Simulation summary

crystal; space group; case; theory; remark; result
Mo₄WGe₁₀; Fmmm, no. 69; Si-for-Ge substitution (Si(Ge)) (next to 5 Ge, 2 Mo and 3 W), on 1 of 30 sublattice sites; r2SCAN meta-GGA; -; energy of substitution -0.48 eV
(010) SnPb₄S₅ surface; C2/m, no. 12; 4.1-Å-thick slab; N12-SX; -; VBM depth below vacuum 5.03 eV
Li₂NaH₃N₂; Pm, no. 6; -; HSE06 hybrid DFT; -; "calculated maximum bandgap in the neighbourhood of the Fermi energy 2.508 eV; calculated electronic gap between occupied and empty levels 2.508 eV"
Mg5Sc4; I4/mmm; (101) surface, 8.4 Å film; TM; doubtful: it includes the strain energy of another functional's geometry; surface energy 1.39 J m⁻²